With rev-vdW-DF2//r2SCAN+rVV10, we obtain for the initially bare monoclinic ZrO₂ (-111) surface after exchanging 6.8 O nm⁻² for 2 F apiece (periodic surface cell, 1.33 nm² in area) a shift of the vacuum level from the unmodified surface, relative to the potential deep in the slab of 2.07 eV.
Calculations on rearranged, initially bare β-Ga₂O₃(010) with 5.1 O/nm² each replaced by 2 Br (periodic surface cell, 1.37 nm² in area) with rev-vdW-DF2//r2SCAN+rVV10 (remark: a rebuilt layer, which a real surface needn't reach) yield a shift of the vacuum level from the unmodified surface, relative to the potential deep in the slab of -0.02 eV.
With HSE06//r2SCAN+rVV10, we obtain for α-cristobalite SiO₂(101) with 4.9 single silanols per nm², in which 3.7 OH per nm² have been replaced by Cl (periodic surface cell, 1.63 nm² in area) a shift of the vacuum level from the unmodified surface, relative to the potential deep in the slab of 0.50 eV.
Calculations on H-covered AlN(10-10) at a coverage of 6.5 H atoms/nm², starting from the clean surface (periodic surface cell, 0.93 nm² in area) with r2SCAN+rVV10 yield a shift of the vacuum level from the unmodified surface, relative to the potential deep in the slab of 0.63 eV.